the L12 Al3Sc Σ5 (310)[001] symmetric tilt boundary with Ti replacing Al (1.89 solutes per nm² of boundary) was studied in r2SCAN + Landauer transport (remark: this method missed its lab check on pure metals' clean boundaries; what a magnetic solute adds depends strongly on the functional; the functionals differ on the solute's moment; may not be converged), where its spin-up resistance-area product equals 3.79 fΩ m² and its specific resistance, ↓ spin channel only equals 3.69 fΩ m².
Within LDA + Landauer transport, the bcc W(110) / 1 atomic plane of hcp Ti(0001) / bcc W(110) junction (bottom layer first, 15, 14 and 15 surface cells matched in that order, strain at most 1.3%, close-packed rows parallel) (remark: the same calculation in r2SCAN missed its lab check on sharp joins of pure metals; an idealized interface; a layer is distorted or partly rebuilt; its magnetic state is unsure) is found to have a spin-up resistance-area product of 1.97 fΩ m² and a specific resistance, ↓ spin channel only of 1.97 fΩ m².
Within LDA + Landauer transport, Mn substituted for Ti at the (011) twin boundary in TiSi2 (C54 structure) (3.53 solute atoms per square nanometre, a-axis shortest, c-axis longest) (remark: the same calculation in r2SCAN missed its lab check on pure metals' clean boundaries; the solute hardly binds there; the solute's site lies off the boundary plane; what a magnetic solute adds depends strongly on the functional; the functionals differ on the solute's moment; may not be converged; its magnetic state is unsure) is found to have a spin-up resistance-area product of 4.32 fΩ m² and a specific resistance, ↓ spin channel only of 4.32 fΩ m².
the (11-27)[1-100] STGB in hcp Ti was studied in r2SCAN + Landauer transport (remark: this method missed its lab check; a lower structure may exist; may depend on the cell's size; may not be converged; its magnetic state is unsure), where its spin-up resistance-area product equals 7.70 fΩ m² and its specific resistance, ↓ spin channel only equals 7.90 fΩ m².
Within LDA + Landauer transport, Mn at the Σ13 (510)[001] symmetric tilt grain boundary in fcc Cu (substituting for Cu, 1.02 solute atoms per nm²) (remark: the same calculation in r2SCAN missed its lab check on pure metals' clean boundaries; the functionals differ widely on the added resistance; what a magnetic solute adds depends strongly on the functional; may not be converged) is found to have a spin-up resistance-area product of 0.231 fΩ m² and a specific resistance, ↓ spin channel only of 0.345 fΩ m².
the hcp Ti(0001) / C54 TiSi2(001) junction (listed from the bottom up, matched at 19:7 surface cells, strained by up to 0.9%, each crystal's close-packed rows turned from the last one's by 11°, with a the shortest axis and c the longest) was studied in r2SCAN + Landauer transport (remark: this method missed its lab check on sharp joins of pure metals; an idealized interface; may not be converged), where its spin-up resistance-area product equals 7.85 fΩ m² and its specific resistance, ↓ spin channel only equals 7.43 fΩ m².
Within r2SCAN + Landauer transport, Mn at the Σ3(111)[1-10] symmetric tilt CTB of fcc Rh (substitutional at Rh site, 3.2 solute atoms/nm²) (remark: this method missed its lab check on pure metals' clean boundaries; what a magnetic solute adds depends strongly on the functional; may not be converged) is found to have a spin-up resistance-area product of 0.378 fΩ m² and a specific resistance, ↓ spin channel only of 0.552 fΩ m².
Co at a (11-22)[1-100] STGB in hcp Ru (substitutional at Ru site, 1.06 solute atoms/nm²) was studied in PBEsol + Landauer transport (remark: the same calculation in r2SCAN missed its lab check on pure metals' clean boundaries; what a magnetic solute adds depends strongly on the functional; the functionals differ on the solute's moment; may not be converged; its magnetic state is unsure), where its spin-up resistance-area product equals 0.817 fΩ m² and its specific resistance, ↓ spin channel only equals 0.817 fΩ m².
Within PBEsol + Landauer transport, the hcp Ru(0001) / about 7 Å of melt-quenched RuO2 / hcp Ru(0001) junction (ground state among 3 small samples only, first-named layer at the bottom, close-packed rows parallel across the stack) (remark: the same calculation in r2SCAN missed its lab check on sharp joins of pure metals; a learned potential made the glass; the film has reacted with the leads; its magnetic state is unsure) is found to have a spin-up resistance-area product of 4.75 fΩ m² and a specific resistance, ↓ spin channel only of 4.71 fΩ m².
Within r2SCAN + Landauer transport, Mn substituting for Al at the Σ3 (112)[1-10] symmetric tilt grain boundary in CsCl-type NiAl (4.98 solute atoms per nm²) (remark: this method missed its lab check on pure metals' clean boundaries; what a magnetic solute adds depends strongly on the functional; may not be converged) is found to have a spin-up resistance-area product of 0.594 fΩ m² and a specific resistance, ↓ spin channel only of 1.27 fΩ m².
Within r2SCAN + Landauer transport, Mn_Ru substitution at the Σ3 (112)[1-10] STGB in CsCl-type RuAl (4.59 solutes per nm² of boundary) (remark: this method missed its lab check on pure metals' clean boundaries; the solute changed the boundary's structure; what a magnetic solute adds depends strongly on the functional; may not be converged) is found to have a spin-up resistance-area product of 2.72 fΩ m² and a specific resistance, ↓ spin channel only of 3.54 fΩ m².
Within PBEsol + Landauer transport, the bcc Mo(110)/B20 CoSi(001) interface (layers listed bottom to top, 8:3 commensurate supercell, up to 2.2% strain, close-packed directions misaligned by 10° between successive crystals) (remark: the same calculation in r2SCAN missed its lab check on sharp joins of pure metals; an idealized interface; sensitive to the cell, as the crystal has few channels; its magnetic state is unsure) is found to have a spin-up resistance-area product of 40.7 fΩ m² and a specific resistance, ↓ spin channel only of 40.7 fΩ m².
the C11b MoSi2(110) / 2.8 F atoms per nm² / C11b MoSi2(110) junction (listed from the bottom up, close-packed rows parallel) was studied in PBEsol + Landauer transport (remark: the same calculation in r2SCAN missed its lab check on sharp joins of pure metals; an idealized interface; sensitive to the cell, as the crystal has few channels), where its spin-up resistance-area product equals 41.6 fΩ m² and its specific resistance, ↓ spin channel only equals 87.8 fΩ m².
Within LDA + Landauer transport, manganese at the Σ5 [001](210) symmetrical tilt grain boundary in fcc iridium (substitutional at Ir site, 6.05 solute atoms/nm²) (remark: the same calculation in r2SCAN missed its lab check on pure metals' clean boundaries; what a magnetic solute adds depends strongly on the functional; may not be converged) is found to have a spin-up resistance-area product of 1.33 fΩ m² and a specific resistance, ↓ spin channel only of 1.56 fΩ m².
Within PBEsol + Landauer transport, Mn at the Σ3 (112)[1-10] CTB in BCC Mo (substitutional at Mo site, 8.22 solute atoms/nm²) (remark: the same calculation in r2SCAN missed its lab check on pure metals' clean boundaries; the solute changed the boundary's structure; the functionals differ widely on the added resistance; what a magnetic solute adds depends strongly on the functional; may not be converged) is found to have a spin-up resistance-area product of 1.51 fΩ m² and a specific resistance, ↓ spin channel only of 1.60 fΩ m².
the Σ3 (111) twin boundary in B20 CoSi was studied in PBEsol + Landauer transport (remark: the same calculation in r2SCAN missed its lab check on pure metals' clean boundaries; sensitive to the cell, as the crystal has few channels; may not be converged; its magnetic state is unsure), where its spin-up resistance-area product equals 41.7 fΩ m² and its specific resistance, ↓ spin channel only equals 65.5 fΩ m².